Rb₂ZnCr₂Se₄ (rubidium zinc chromium selenide) (#134)
functional: r2SCAN+rVV10
max. atomic moment: 3.50 Bohr magnetons
volume magnetization μ0M: 0.39 T
energy by which FM order is favored over the best competing order: 26 meV per magnetic atom

MoF4 (C2/c)
functional: r2SCAN+U+rVV10
max. atomic moment: 0.98 Bohr magnetons
volume magnetization μ0M: 0.00 T
energy by which FM order is favored over the best competing order: -11 meV per magnetic atom

Gd₂IrO₅ (gadolinium iridium oxide) (#12)
functional: r2SCAN+rVV10
remark: the magnetic order is undecided
max. atomic moment: 6.86 Bohr magnetons
volume magnetization μ0M: 0.00 T
magnitude of the spin polarisation of the Fermi-level density of states: 0.00 %
energy by which FM order is favored over the best competing order: -5 meV per magnetic atom

Ni₉Ge (nickel germanide) (#38)
functional: DFT-r2SCAN
max. atomic moment: 0.78 Bohr magnetons
volume magnetization μ0M: 0.55 T
magnitude of the spin polarisation of the Fermi-level density of states: 73 %
energy by which FM order is favored over the best competing order: 46 meV per magnetic atom

V₅Mn₂Zn₃ intermetallic (#12)
functional: DFT-r2SCAN
remark: the magnetic order is undecided
max. atomic moment: 3.32 Bohr magnetons
volume magnetization μ0M: 0.00 T
magnitude of the spin polarisation of the Fermi-level density of states: 0.00 %

CsEuScF7 (Cmcm)
functional: r2SCAN+rVV10
remark: the magnetic order is undecided
max. atomic moment: 5.88 Bohr magnetons
volume magnetization μ0M: 0.42 T

NbMo₂Mn₂C (niobium molybdenum manganese carbide) (#92)
functional: DFT-r2SCAN
max. atomic moment: 3.50 Bohr magnetons
volume magnetization μ0M: 0.00 T
magnitude of the spin polarisation of the Fermi-level density of states: 0.00 %
energy by which FM order is favored over the best competing order: -153 meV per magnetic atom

CeHSe (#109)
functional: DFT-r2SCAN
remark: the magnetic order is undecided
max. atomic moment: 0.92 Bohr magnetons
volume magnetization μ0M: 0.20 T